Crystal; Symmetry; Case; Functional; Remark; Result
orthorhombic B1 Ni1; Cmcm, no. 63; neutral N interstitial (N_i), 24-atom simulation cell; r2SCAN; -; N(E) within ~0.4 eV of E_F 0.330 states/eV per atom
trigonal Ag1 Al3 Cu1; P3m1, no. 156; Li dopant on an Ag site (LiAg), sublattice concentration 1/6; PBEsol; -; N(E) within ~0.4 eV of E_F 0.304 states/eV per atom
monoclinic Ba1 Cs1 Sb4; Pm, no. 6; -; PBE; -; N(E) within ~0.4 eV of E_F 0.355 states/eV per atom
monoclinic C1 Ge3 Si2 Sn2; Pm, no. 6; -; RPBE; -; N(E) within ~0.4 eV of E_F 0.082 states/eV per atom
tetragonal Co3 N1 V1; P4/mmm, no. 123; -; r2SCAN; -; "N(E) within ~0.4 eV of E_F 0.870 states/eV per atom; spin polarisation of the electronic states near the Fermi level 0.03 %; highest spin magnetic moment among all atomic sites 1.734 μ_B"
tetragonal Al5 Cu1 Mo1 W1; P4/mmm, no. 123; neutral Mo antisite on the Al site (MoAl) (next to 8 Al and 4 W), 32-atom simulation cell; r²SCAN+rVV10; -; N(E) within ~0.4 eV of E_F 0.261 states/eV per atom
cubic Ta1 W4 Y1; F-43m, no. 216; Nb dopant on a Ta site (NbTa), sublattice concentration 1/4; PBE; -; N(E) within ~0.4 eV of E_F 0.478 states/eV per atom
tetragonal N3 Nb1 Ti2; I4/mmm, no. 139; -; r2SCAN; -; N(E) within ~0.4 eV of E_F 0.429 states/eV per atom
Ti4GeSi7; C2; -; SCAN; -; N(E) within ~0.4 eV of E_F 0.338 states/eV per atom
trigonal C1 Ge3; P3m1, no. 156; Si dopant on a Ge site (SiGe) (site 6 of 6), sublattice concentration 1/24; PBEsol; doubtful; N(E) within ~0.4 eV of E_F 0.174 states/eV per atom
C15 MgZn2; Fd-3m; Ti substituting for Mg, 1 in 8; r2SCAN; -; N(E) within ~0.4 eV of E_F 0.310 states/eV per atom
hexagonal Mo1 Nb1 Se4; P-6m2, no. 187; Bi dopant on a Mo site (BiMo), sublattice concentration 1/4; r²SCAN+D3(BJ); -; N(E) within ~0.4 eV of E_F 0.584 states/eV per atom
orthorhombic Mo1 Nb1 Se8 W2; Pmm2, no. 25; -; GFN1-xTB (tight binding); -; N(E) within ~0.4 eV of E_F 0.317 states/eV per atom
orthorhombic Ge4 Hf1 Si4 V3; C222, no. 21; -; LAK; -; N(E) within ~0.4 eV of E_F 0.437 states/eV per atom
trigonal Mo1 S3 Ta1 Te1; P3m1, no. 156; neutral Te vacancy (VTe), 24-atom simulation cell; PBE+D3(BJ); doubtful; N(E) within ~0.4 eV of E_F 0.479 states/eV per atom
tetragonal C1 N1 Nb1 Ti1; P4/mmm, no. 123; neutral N vacancy (VN), 32-atom simulation cell; r2SCAN; -; N(E) within ~0.4 eV of E_F 0.388 states/eV per atom